Simulation summary

Formula & Space group & Method & net magnetic moment μ [Bohr magnetons per atom] \\
\hline
BeGa2Te4 & I-4, no. 82 & r²SCAN+rVV10 & 0.0 \\